According to transition-state theory on rev-vdW-DF2//r2SCAN+rVV10, H2 adsorbed on a full inhibitor layer of butanal (bound by butanal → C4H7O* + ½ H2; 5.6 per nm²) on bare TiN(100) (1.78 nm² cell, gas at 10 Pa) (remark: r2SCAN+rVV10 missed its lab check on layers' densities and losses) has a log10 of the equilibrium fractional coverage by the intact molecule, ignoring reactions (250 °C) of -10.4.

According to transition-state theory on ωB97M-V//r2SCAN+rVV10, methoxo(methyl)bis(methylcyclopentadienyl)hafnium adsorbed on α-cristobalite SiO2(101) with 4.9 NH2 per nm² (1.63 nm² cell, gas at 10 Pa) (remark: not checked against measurements; the slab has a lower form; the surface is metastable, as it has a lower form) has a log10 of the equilibrium fractional coverage by the intact molecule, ignoring reactions (250 °C) of -5.5.

According to transition-state theory on rev-vdW-DF2//r2SCAN+rVV10, bis(ethylcyclopentadienyl)ruthenium adsorbed on a full inhibitor layer of butanethiol (bound by BuSH → C4H9S* + ½ H2; 5.3 per nm²), less one molecule per cell, on W(110) surface covered by half a monolayer of oxygen on triply coordinated sites in a (2×1) pattern (in-plane cell area 1.70 nm², pressure of the gas 10 Pa) (remark: not checked against measurements; the reference layer relaxed to a lower form; with estimated vibrations) has a log10 of the equilibrium fractional coverage by the intact molecule, ignoring reactions (250 °C) of -9.0.

According to transition-state theory on r2SCAN+rVV10, HfCl4 adsorbed on a full inhibitor layer of aniline (bound by aniline + OH* → C6H6N* + H2O; 4.2 per nm²), less one molecule per cell, on amorphous HfO₂ film surface with an areal OH density of 6.7/nm² (in-plane cell area 1.19 nm², pressure of the gas 10 Pa) (remark: not checked against measurements; it binds more strongly between the inhibitors; one patch of a glass that a learned potential made; rates may be too high at low temperature; with estimated vibrations) has a log10 of the equilibrium fractional coverage by the intact molecule, ignoring reactions (250 °C) of -6.6.

According to transition-state theory on rev-vdW-DF2//r2SCAN+rVV10, RuO4 adsorbed on bare Cu(100) surface (in-plane cell area 1.01 nm², pressure of the gas 10 Pa) (remark: this method missed its lab check on desorption) has a log10 of the equilibrium fractional coverage by the intact molecule, ignoring reactions (250 °C) of 0.0.

At the transition-state theory on r2SCAN+rVV10 level, bis(ethylcyclopentadienyl)ruthenium adsorbed on a full inhibitor layer of butanethiol (bound by BuSH + OH* → C4H9S* + H2O; 4.1 per nm²) on amorphous MoO3 with 4.1 OH per nm² (a model of molybdenum's native oxide) (1.46 nm² cell, gas at 10 Pa) (remark: not checked against measurements; one patch of a glass that a learned potential made; with estimated vibrations) shows a log10 of the equilibrium fractional coverage by the intact molecule, ignoring reactions (250 °C) of -6.4.

According to transition-state theory on ωB97M-V//r2SCAN+rVV10, bis(acetylacetonato)dioxomolybdenum adsorbed on H/Si(100)-(2×1) at one H per dimer atom (in-plane cell area 2.36 nm², pressure of the gas 10 Pa) (remark: not checked against measurements) has a log10 of the equilibrium fractional coverage by the intact molecule, ignoring reactions (250 °C) of -5.7.

At the transition-state theory on r2SCAN+rVV10 level, triisobutylaluminium adsorbed on a full inhibitor layer of aniline (bound by aniline → C6H6N* + ½ H2; 1.9 per nm²) on bare Ru(0001) surface (in-plane cell area 1.57 nm², pressure of the gas 10 Pa) (remark: not checked against measurements; with estimated vibrations) shows a log10 of the equilibrium fractional coverage by the intact molecule, ignoring reactions (250 °C) of 0.0.